At the r²SCANh level, a Ta dopant on a vanadium site (Ta_V) in monoclinic H2VO3 (No. 15) (with 12.5% tantalum) shows a theoretical energy gap between occupied and unoccupied states of 0.000 eV, a total magnetization of the cell of 8 Bohr magnetons and a maximum local spin moment of 1.081 Bohr magnetons. At the r2SCAN meta-GGA level, rhombohedral Sr3NiPbO6 (No. 167) shows a theoretical energy gap between occupied and unoccupied states of 0.665 eV. According to vdW-DF3-opt1, monoclinic Ga7P2As2Sb3 (No. 8) has a theoretical energy gap between occupied and unoccupied states of 0.000 eV. According to HSE12, a N dopant on an O site (NO) in antiperovskite rubidium auride oxide (No. 221) (substitution level 1/7) has a theoretical energy gap between occupied and unoccupied states of 0.719 eV, a total magnetization of the cell of 1 Bohr magnetons and a maximum local spin moment of 0.962 Bohr magnetons. At the optB88-vdW level, an As dopant on a S site (AsS) (site 3 of 5) in monoclinic Ge4Sb4S5Te5 (No. 8) (with 10% arsenic) shows a theoretical energy gap between occupied and unoccupied states of 0.000 eV. At the SOGGA11 level, a Co dopant on a Ge site (CoGe) in α-germanium selenide (substitution level 1/16) shows a theoretical energy gap between occupied and unoccupied states of 0.025 eV. According to HSE06 hybrid DFT, a Pb dopant on a Fe site (PbFe) (site 1 of 2) in β-iron disilicide (substitution level 1/8) has a theoretical energy gap between occupied and unoccupied states of 0.000 eV. According to HISS, a Sm dopant on a Gd site (SmGd) (9-fold site) in X1-gadolinium oxyorthosilicate (substitution level 1/8) has a theoretical energy gap between occupied and unoccupied states of 5.602 eV, a total magnetization of the cell of 54 Bohr magnetons and a maximum local spin moment of 6.878 Bohr magnetons. At the HSE06 hybrid DFT level, a neutral Bi vacancy in SrAuBi (P63mc) (24-atom cell) shows a theoretical energy gap between occupied and unoccupied states of 0.000 eV. At the r2SCAN meta-GGA level, Bi substituting for Ti (site 1 of 2) in La2Ti2SiO9 (C2/m) (1 in 4) shows a theoretical energy gap between occupied and unoccupied states of 0.000 eV. At the HISS level, a Co dopant on a Bi site (CoBi) in eulytite (bismuth orthosilicate) (substitution level 1/8) shows a theoretical energy gap between occupied and unoccupied states of 3.048 eV, a total magnetization of the cell of 4 Bohr magnetons and a maximum local spin moment of 3.077 Bohr magnetons. At the DFT-LDA level, neutral interstitial Mo (Mo_i) in orthorhombic WMo3Se8 (No. 44) (24 atoms per supercell) shows a theoretical energy gap between occupied and unoccupied states of 0.000 eV. At the DFT-LDA level, a Te dopant on a P site (TeP) (4-fold site) in monoclinic LiP (lithium monophosphide) (No. 14) (substitution level 1/32) shows a theoretical energy gap between occupied and unoccupied states of 0.040 eV. At the HSE06 hybrid DFT level, a Ru dopant on a W site (RuW) in orthorhombic Ba2WO5 (No. 62) (substitution level 1/4) shows a theoretical energy gap between occupied and unoccupied states of 1.790 eV, a total magnetization of the cell of 2 Bohr magnetons and a maximum local spin moment of 1.077 Bohr magnetons. According to HSE06 hybrid DFT, a Fe dopant on a Zn site (FeZn) in wurtzite zinc selenide (with 25% iron) (remark: doubtful: the run may have ended in a false, metastable or unconverged electronic or spin state) has a theoretical energy gap between occupied and unoccupied states of 0.000 eV. At the r2SCAN meta-GGA level, a neutral H vacancy (VH) (site 1 of 2) in rhombohedral HfSeH2 (No. 160) (32 atoms per supercell) (remark: doubtful: the moment doesn't fit the electron count, so bands are partly filled on this k-mesh) shows a theoretical energy gap between occupied and unoccupied states of 0.000 eV. At the DFT-LDA level, a Ga dopant on a Hg site (GaHg) in tetragonal Hg4ZnSeTe4 (No. 82) (substitution level 1/12) shows a theoretical energy gap between occupied and unoccupied states of 0.000 eV. According to rVV10, Bi substituting for W (site 1 of 3) in W2SeTe3 (P-6m2) (1 in 12) (remark: doubtful: the moment doesn't fit the electron count, so bands are partly filled on this k-mesh) has a theoretical energy gap between occupied and unoccupied states of 0.000 eV. At the HSE06 hybrid DFT level, neutral antisite P on the In sublattice (PIn) (site 5 of 7) in orthorhombic In7N2PAs4 (No. 44) (28 atoms per supercell) shows a theoretical energy gap between occupied and unoccupied states of 0.000 eV. At the rVV10 level, a vanadium dopant on a Bi site (site 1 of 3) in nevskite (bismuth monoselenide) (substitution level 1/18) (remark: doubtful: the moment doesn't fit the electron count, so bands are partly filled on this k-mesh) shows a theoretical energy gap between occupied and unoccupied states of 0.000 eV. According to HSE06 hybrid DFT, a neutral Mg-on-Sn antisite (site 2 of 2) in MgSnSb (P1) (24-atom cell) has a theoretical energy gap between occupied and unoccupied states of 0.000 eV. At the DSH level, Sb substituting for Se (3-fold site) in Cs2BaCd2Se4 (C2/m) (1 in 12) shows a theoretical energy gap between occupied and unoccupied states of 1.579 eV, a total magnetization of the cell of 1 Bohr magnetons and a maximum local spin moment of 0.488 Bohr magnetons. According to HSE06 hybrid DFT, a Hf dopant on a Bi site (HfBi) in a sheet of NiBi2F8 (substitution level 1/6) (remark: not the ground state) has a theoretical energy gap between occupied and unoccupied states of 1.395 eV, a total magnetization of the cell of 5 Bohr magnetons and a maximum local spin moment of 1.800 Bohr magnetons. According to DFT (PBEsol), a neutral Re vacancy (VRe) in a sheet of ReOF2 (32 atoms per supercell) (remark: doubtful: a missing or small moment may come from starting with too little spin, or none) has a theoretical energy gap between occupied and unoccupied states of 0.000 eV. At the DFT (PBEsol) level, a P dopant on a Sb site (PSb) (next to 3 Ga and 1 In) in monoclinic InGa5Sb6 (No. 3) (substitution level 1/12) (remark: doubtful: the k-points may have missed a band edge, or a crossing of bands) shows a theoretical energy gap between occupied and unoccupied states of 0.033 eV. At the HSE06+D3(BJ) level, a P dopant on a S site (PS) (site 3 of 5) in trigonal Sn4PtS10 (No. 164) (substitution level 1/30) shows a theoretical energy gap between occupied and unoccupied states of 0.797 eV, a total magnetization of the cell of 1 Bohr magnetons and a maximum local spin moment of 0.304 Bohr magnetons. According to DFT-LDA, a neutral Sb vacancy (VSb) (site 4 of 5) in triclinic In7P2Sb5 (No. 1) (28 atoms per supercell) has a theoretical energy gap between occupied and unoccupied states of 0.000 eV. At the MS-B86bl level, Te substituting for As (site 1 of 3) in In2Ga4As5Sb (C2) (1 in 10) shows a theoretical energy gap between occupied and unoccupied states of 0.000 eV. At the r2SCAN meta-GGA level, a Fe dopant on a Ga site (FeGa) in orthorhombic In3Ga2As3Sb2 (No. 22) (substitution level 1/6) shows a theoretical energy gap between occupied and unoccupied states of 0.000 eV. At the DFT (PBEsol) level, a Ge dopant on a Mg site (GeMg) in lithium niobate-type magnesium titanate (substitution level 1/8) shows a theoretical energy gap between occupied and unoccupied states of 1.474 eV. At the optB88-vdW level, Re substituting for Ru in NaLa2RuO6 (P21/c) (1 in 4) (remark: not the ground state) shows a theoretical energy gap between occupied and unoccupied states of 0.000 eV. According to DFT-LDA, orthorhombic Sn4SeTe3 (No. 65) has a theoretical energy gap between occupied and unoccupied states of 0.000 eV.